DFT results

Crystal  Symmetry  Case  Method  Remark  Result
SiO2 on Si0.75Ge0.25(110) pseudomorphic to Si  -  Si atom (bonded to 1 H at 1.59 Å, 2 Si at 2.33 to 2.34 Å and 1 Ge at 2.37 Å; bonded to the added H; 8.8 Å into the Si0.75Ge0.25 from the interface) at interstitial H (charge +1; 7.8 Å into the Si0.75Ge0.25 from the interface) in a stack  HSE06 ΔSCF  atoms' shifts narrowly missed their lab check; one small model of the interface; the frozen core made Si's shifts 12% too large in test molecules  Si 2p binding energy minus its average over interior sites of the Si0.75Ge0.25 without the defect 1.09 eV
clean RuAl(110)  -  surface Al atom (bonded to 6 Ru and Al, and to F of the adsorbate; 0.2 Å above the adsorbate-free surface's top heavy atom; one of 2 alike) beside intact adsorbed WF6, areal coverage of 1.00 per square nanometer  RPBE ΔSCF on r2SCAN+rVV10 geometries  its lab check passed, but had no case like this; partly dissociated, with a bond stretched by over 18%; at best metastable, as a reacted form is lower  XPS chemical shift of Al 2p3/2 from the substrate component 0.77 eV
amorphous Ga-Zn mixed oxide with a molar Ga-to-Zn ratio of 1:1  -  H atom (of a hydroxyl; nearest O at 0.970 and 2.48 Å; its O has Zn at 1.95 Å (which has 4 O), Zn at 1.95 Å (4 O), Zn at 2.35 Å (4 O)) at interstitial H (charge +1; as a hydroxyl; nearest metals Zn at 2.3 Å, Zn at 2.4 Å, Zn at 2.5 Å, Zn at 2.8 Å and Zn at 3.2 Å)  HSE06 on r2SCAN geometries  such values missed their lab check, which had only other elements; a learned potential made the glass  ²H C_Q 0.289 MHz; quadrupolar asymmetry 0.04
bulk solid LaF3  P-3c1  etch reaction LaF3(s) + HCOOH(g) → LaF2(HCOO)(g) + HF(g)  RPBE//r2SCAN+rVV10  only r2SCAN+rVV10 has a lab check's verdict  ΔE_rxn per atom removed (overall reaction) 2.35 eV
gas-phase electron-impact dissociative ionization CHF2Cl + e⁻ → F⁺ + CHFCl + 2e⁻  -  -  B2GP-PLYP-D3(BJ)//ωB97X-D3(BJ)  this method's mean absolute error is over its lab check's limit  E_th (thermochemical, 0 K) 22.31 eV
F-loss channel forming HCO⁻ in DEA to gaseous HCOF  -  -  B2GP-PLYP-D3(BJ)//ωB97X-D3(BJ)  not checked against measurements  E_th (thermochemical, 0 K) 4.85 eV
amorphous InGaZnO4 with a low mass density of 5.24 g cm⁻³  -  Ga atom (bonded to 4 O; 2.59 Å from the defect) at an O vacancy (charge +2; the missing O was bonded to 2 Ga and 1 Zn; nearest metals Ga at 2.2 Å, Zn at 2.3 Å, Ga at 2.6 Å, Zn at 3.0 Å and Ga at 3.3 Å)  HSE06 on r2SCAN geometries  such values missed their lab check; a learned potential made the glass; the structure isn't a minimum in HSE06; includes a lasting rearrangement of the glass  ⁷¹Ga C_Q 35.7 MHz
gaseous Ir(CO)(PF3)  -  name: carbonyl(trifluorophosphine)iridium  ωB97M-V//ωB97X-D3(BJ)  -  Ir 5d weight in the excess-electron MO of the relaxed anion 72 %; Ir 6s weight in the excess-electron MO of the relaxed anion 17 %; root-mean-square radius of the excess electron's orbital at the optimized anion geometry 1.4 Å
the fcc Ir(111) / about 10 Å of melt-quenched W2C / fcc Ir(111) junction  -  the lowest in energy of 3 small samples, listed from the bottom up, close-packed rows parallel, the two leads aligned  r2SCAN + Landauer transport  this method missed its lab check on sharp joins of pure metals; a learned potential made the glass  RA product 2.86 fΩ m²; mean electron reflection probability 84.5 %; Landauer G/A 0.2958 ×10¹⁵ S/m²
a-Al2O3 (7.2 OH/nm²)  -  reaction O-H* + Ru(tmm)(CO)3 → O-Ru(CO)3(tmm·H)* (Ru(tmm)(CO)3 = tricarbonyl(trimethylenemethane)ruthenium) at a full inhibitor layer of acetylacetone (enol) (bound by Hacac + OH* → C5H7O2* + H2O; 3.6 per nm²), less one molecule per cell,, in-plane cell area 1.11 nm², pressure of the gas 10 Pa  transition-state theory on rev-vdW-DF2//r2SCAN+rVV10  not checked against measurements; an unconfirmed saddle; one patch of a glass that a learned potential made; the slab has a lower form; with estimated vibrations  Arrhenius activation energy of the reaction from the adsorbed state at 250 °C 1.73 eV; log10 of the rate constant from the adsorbed state in s⁻¹ at 250 °C -4.7; common logarithm of the rate coefficient for the reverse process (per second) at 250 °C 4.6; log10 of the one-way (forward) rate per site in s⁻¹ at 250 °C, with no reverse reaction -15.6
GaN (gallium mononitride)  -  iron substituting for gallium neighboring a nitrogen vacancy (Fe_Ga–V_N), charge 0, spin 2, about Cs symmetry, nucleus: Ga with 4 N at 1.91 to 1.96 Å, 3.21 Å from the atom with the most spin, mean of 2 alike  PBEsol on HSE06 geometries  -  ⁶⁹Ga quadrupolar coupling constant C_Q -7.97 MHz; Voronoi atomic spin population ρ 0.009 electrons
cyclo[CH2CH2CH2CH2CH2CH2] adsorbed on Si-terminated C54-TiSi2(111)  -  -  rev-vdW-DF2  this method missed its lab check on binding energies  Gibbs adsorption energy within the harmonic approximation at 200 °C and 10 Pa 0.66 eV; Gibbs adsorption energy within the harmonic approximation at 300 °C and 10 Pa 0.88 eV; Gibbs adsorption energy within the harmonic approximation at 400 °C and 10 Pa 1.10 eV